* a free-standing (011) film of 8 cation layers cut from polar orthorhombic (Pca21) HfO2, polar axis c, with 1 × (O replaced by N on the positive face and H⁺ added on the negative face) per 37 Å² cell: LDA on r2SCAN+rVV10 geometries (remark: not checked against measurements) surface energy σ (mean of both faces, relative to the crystal and free NH3 and H2O at 0 K) 2.0 J/m^2, ΔE vs. bulk m-phase (P21/c) and free NH3 and H2O at 0 K 634.8 meV per cation, total energy of the corresponding bulk phase relative to the bulk m-phase (P21/c) 48.6 meV per cation
* a free-standing (-111) film of 5 cation layers cut from monoclinic (P21/c) Hf0.5Zr0.5O2, Hf and Zr in alternate planes, 2×1 cell, bare: PBEsol on r2SCAN+rVV10 geometries (remark: not checked against measurements) surface energy σ (mean of both faces) 1.1 J/m^2, excess energy over the monoclinic bulk crystal (space group P21/c) 309.5 meV per cation, magnitude of the vacuum potential step across the slab 0.00 eV
* a free-standing (110) film of 10 cation layers cut from polar orthorhombic (Pca21) ZrO2, polar axis c, bare: one-shot HSE06 on r2SCAN+rVV10 orbitals and geometries (remark: not checked against measurements) surface energy σ (mean of both faces) 1.5 J/m^2, excess energy over the monoclinic bulk crystal (space group P21/c) 418.2 meV per cation, total energy of the corresponding bulk phase relative to the bulk m-phase (P21/c) 62.4 meV per cation
* a free-standing (001) film of 10 cation layers cut from rutile (P42/mnm) TiO2, 2×2 cell, with 2 H2O taken up on each face per 84 Å² cell: one-shot HSE06 on r2SCAN+rVV10 orbitals and geometries (remark: the same calculation in r2SCAN+rVV10 missed its lab check) surface energy σ (mean of both faces, relative to the crystal and free H2O at 0 K) 0.8 J/m^2, binding energy per adsorbed H2O relative to the pristine film (negative for favorable binding) -1.330 eV
* Ti5Si3(10-10) surface (P63/mcm, #193), outer planes as cut: Si2/Si2/Ti2/Ti2 at depths of 0.0/1.4/1.8/2.3 Å: rev-vdW-DF2 (remark: not checked against measurements) surface energy σ (at mid-range chemical potentials) 3.7 J/m^2, surface energy σ (Si-poor limit) 4.1 J/m^2, surface energy σ (Si-rich limit) 3.2 J/m^2